DFT results

Task: estimate the PBEsol result for Ni₃Co₂Fe₃ [P3m1].
Answer: elastic modulus C13 88.58 GPa, elastic modulus C33 356.7 GPa, elastic modulus C44 70.16 GPa, maximum site-projected spin moment 2.363 Bohr magnetons and Poisson's ratio (Voigt–Reuss–Hill average) 0.318

Q: What does HSE06 give for TlCs₂Sb [Imm2]?
A: The ΔHf is -0.38 eV per atom.

Task: estimate the r²SCAN+SOC result for SnInAg [R3m] (remark: doubtful: it includes the strain energy of another functional's geometry).
Answer: ΔHf 0.13 eV per atom

Q: What does HSE06 give for the Fe₂BaH₆ (10-11) surface [P6/mmm] (slab thickness = 12.3 Å)?
A: The DOS near EF (about ±0.2 eV) is 0.037 states/eV per atom, the spin polarisation in the vicinity of the Fermi level is 88.29 % and the maximum site-projected spin moment is 2.903 Bohr magnetons.

Q: What does DD-RSH-CAM give for SrP₃ [C2/m]?
A: The calculated maximum bandgap in the neighbourhood of the Fermi energy is 0.977 eV and the calculated highest occupied to lowest unoccupied eigenvalue gap is 0.977 eV.

Q: What does HSE06 give for Ga₂InAsSb₂ [Imm2]?
A: The ΔHf is -0.29 eV per atom.

Q: What does PBEsol give for K₂BrClF₂ [Fmm2]?
A: The volume per atom is 22.6 Å³/atom.

Task: estimate the SevenNet-0 (machine-learned potential) result for In₂Sr₂O₅ [C2/m].
Answer: compression modulus 109 GPa

Task: estimate the mTASK result for a two-dimensional (2D) nanosheet of BiSnSe [P3m1] (layer number N = 1) (remark: doubtful).
Answer: VBM depth below vacuum 2.62 eV

Q: What does r²SCAN+D3(BJ)-ATM+SOC give for P substituting for Se (site 3 of 3) in WSe6ICl6 [P-1] (1 in 12)?
A: The DOS near EF (about ±0.4 eV) is 0.427 states/eV per atom.

Q: What does LDA give for the Zn₂HgCd₂Se₅ (11-20) surface [R3m] (slab thickness = 4.2 Å)?
A: The VBM depth below vacuum is 5.84 eV.

Task: estimate the r2SCAN result for Hf4ZrTiN2 [C2/m].
Answer: volume per atom 16.9 Å³/atom

Task: estimate the HSE12s result for CdNa₆Ge₂ [C2/m].
Answer: DOS near EF (about ±0.2 eV) 0.057 states/eV per atom

Q: What does r2SCAN give for the Co₄FeMn₅ (110) surface [P4/mmm] (slab thickness = 4.0 Å)?
A: The ⟨dNN⟩ is 2.461 angstrom, the geometric slab thickness excluding atomic radii is 3.597 angstrom and the closest atom–atom distance is 2.325 angstrom.

Task: estimate the r2SCAN result for substitutional arsenic on the nitrogen site (As_N) in Y₂NO [R-3m] (1/7 substitution).
Answer: DOS near EF (about ±0.4 eV) 0.257 states/eV per atom

Q: What does r2SCAN give for V₅Ba₂O₉ [P4/mmm]?
A: The lattice constant a is 3.921 angstrom and the c is 11.72 angstrom.

Q: What does PBEsol give for a (010)-oriented film of NiCo₂AgF₈ (roughly 10 angstroms thick, using the ordered phase's crystallographic axes, outermost fluorine atoms replaced by chlorine)?
A: The DOS near EF (about ±0.2 eV) is 0.752 states/eV per atom, the spin polarisation in the vicinity of the Fermi level is -97.67 % and the maximum site-projected spin moment is 2.810 Bohr magnetons.

Task: estimate the SevenNet-0 (machine-learned potential) result for Mg5MnS6 [C2/m].
Answer: Hill shear modulus 30.07 GPa, isotropic Young's modulus in the Voigt–Reuss–Hill (VRH) scheme 78.46 GPa and Poisson's ratio (Voigt–Reuss–Hill average) 0.305

Q: What does PBEsol give for a neutral palladium-on-yttrium antisite (Pd_Y) in Pd₂YLa [P4/mmm] (32-atom simulation cell, with respect to the elemental phases) (remark: doubtful)?
A: The energy of formation is 0.86 eV.

Task: estimate the PBEsol result for the In₃Au₆Sb₂ (001) surface [P2₁/c] (slab thickness = 9.8 Å) (remark: doubtful: the cells may differ in a second way, such as a distortion that only some of them made, so their differences needn't come from the stated change).
Answer: work function Φ 4.46 eV

Task: estimate the PBEsol result for substitutional copper on the silicon site (Cu_Si) in tetragonal SiS₂ (1/8 substitution).
Answer: calculated maximum bandgap in the neighbourhood of the Fermi energy 2.320 eV and calculated highest occupied to lowest unoccupied eigenvalue gap 0.000 eV

Q: What does r2SCAN give for a neutral vacancy on the niobium sublattice (V_Nb) in Nb₂Ti₂BaO₆ [P4/mmm] (33-atom simulation cell, with respect to the elemental phases)?
A: The energy of formation is 2.52 eV.

Task: estimate the r²SCAN+rVV10 result for the NiRu₄ (001) surface [Immm] (slab thickness = 6.5 Å).
Answer: DOS near EF (about ±0.2 eV) 1.084 states/eV per atom

Q: What does AK13 give for substitutional cesium on the rubidium site (Cs_Rb) in RbPO₂H₂ [Pnma] (12.5% Cs substitution)?
A: The calculated maximum bandgap in the neighbourhood of the Fermi energy is 7.898 eV and the calculated highest occupied to lowest unoccupied eigenvalue gap is 7.898 eV.